Simulation summary

When Sc2Mg5Zr (Amm2) is calculated with r2SCAN, the elastic stiffness constant C11 is 113 GPa, the elastic stiffness constant C12 is 46.5 GPa, the elastic stiffness constant C13 is 0.9 GPa, the elastic stiffness constant C22 is 62.9 GPa, the elastic stiffness constant C23 is 47.0 GPa and the elastic stiffness constant C33 is 113 GPa. When C14H12O4 (P-1) is calculated with r²SCAN+rVV10, the elastic stiffness constant C24 is 10.9 GPa, the elastic stiffness constant C25 is -2.0 GPa, the elastic stiffness constant C26 is -0.9 GPa, the elastic stiffness constant C34 is 24.9 GPa, the elastic stiffness constant C35 is 1.7 GPa and the elastic stiffness constant C36 is -0.2 GPa. We ran r2SCAN on Bi₂PdZrO₆ (C2) and found that its elastic stiffness constant C46 is 10.8 GPa. We ran r²SCAN+rVV10 on Rb3ScAs2 (Ibam) and found that its elastic stiffness constant C44 is 7.6 GPa, its elastic stiffness constant C55 is 9.1 GPa and its elastic stiffness constant C66 is 9.0 GPa. We ran r2SCAN on Sc₃ZrSn₂N₂ (P3m1) and found that its elastic stiffness constant C11 is 221 GPa, its elastic stiffness constant C12 is 54.4 GPa, its elastic stiffness constant C13 is 83.9 GPa, its elastic stiffness constant C33 is 224 GPa, its elastic stiffness constant C44 is 79.6 GPa and its elastic stiffness constant C14 is -0.6 GPa. We ran r2SCAN on strontium tellurite (P2₁/c) and found that its elastic stiffness constant C44 is 29.2 GPa, its elastic stiffness constant C55 is 15.1 GPa, its elastic stiffness constant C66 is 26.2 GPa, its elastic stiffness constant C15 is -8.2 GPa, its elastic stiffness constant C25 is -4.7 GPa and its elastic stiffness constant C35 is 4.1 GPa. When MnRuO₄ (I4₁md) is calculated with r²SCAN+U, the elastic stiffness constant C11 is 410 GPa, the elastic stiffness constant C12 is 3.0 GPa, the elastic stiffness constant C13 is 149 GPa, the elastic stiffness constant C33 is 434 GPa, the elastic stiffness constant C44 is 127 GPa and the elastic stiffness constant C66 is 37.2 GPa. We ran r2SCAN on Sc₄Pt₃Zn (R3̄m) and found that its elastic stiffness constant C11 is 195 GPa, its elastic stiffness constant C12 is 106 GPa, its elastic stiffness constant C13 is 92.6 GPa, its elastic stiffness constant C33 is 199 GPa, its elastic stiffness constant C44 is 22.7 GPa and its elastic stiffness constant C14 is -15.5 GPa. When Cu2AlSe2S (Cc) is calculated with r2SCAN, the elastic stiffness constant C44 is 15.4 GPa, the elastic stiffness constant C55 is 22.8 GPa, the elastic stiffness constant C66 is 30.0 GPa, the elastic stiffness constant C15 is 8.8 GPa, the elastic stiffness constant C25 is -9.1 GPa and the elastic stiffness constant C35 is -3.0 GPa. When Mn₃GeN (I4/mcm) is calculated with r2SCAN, the elastic stiffness constant C11 is 184 GPa, the elastic stiffness constant C12 is 55.2 GPa, the elastic stiffness constant C13 is 61.4 GPa, the elastic stiffness constant C33 is 214 GPa, the elastic stiffness constant C44 is 42.6 GPa and the elastic stiffness constant C66 is 78.6 GPa. We ran r2SCAN on Sc₃AuGa₂ (P4/mmm) and found that its elastic stiffness constant C11 is 118 GPa, its elastic stiffness constant C12 is 85.8 GPa, its elastic stiffness constant C13 is 76.6 GPa, its elastic stiffness constant C33 is 121 GPa, its elastic stiffness constant C44 is 62.4 GPa and its elastic stiffness constant C66 is 55.1 GPa. When NaOH (P21/m) is calculated with r²SCAN+rVV10, the elastic stiffness constant C46 is 0.7 GPa. When CH4O2N2 (P212121) is calculated with r²SCAN+rVV10, the elastic stiffness constant C44 is 19.7 GPa, the elastic stiffness constant C55 is 15.8 GPa and the elastic stiffness constant C66 is 8.2 GPa. We ran r2SCAN on Co₅Ir₂ (C2/m) and found that its elastic stiffness constant C46 is 0.3 GPa. We ran r2SCAN on Nb₂Cr₃B₄ (P2₁/c) and found that its elastic stiffness constant C11 is 559 GPa, its elastic stiffness constant C12 is 180 GPa, its elastic stiffness constant C13 is 153 GPa, its elastic stiffness constant C22 is 565 GPa, its elastic stiffness constant C23 is 145 GPa and its elastic stiffness constant C33 is 570 GPa. When BaNi₈P₄ (I4/m) is calculated with r2SCAN, the elastic stiffness constant C11 is 251 GPa, the elastic stiffness constant C12 is 110 GPa, the elastic stiffness constant C13 is 112 GPa, the elastic stiffness constant C33 is 222 GPa, the elastic stiffness constant C44 is 78.4 GPa and the elastic stiffness constant C66 is 59.1 GPa.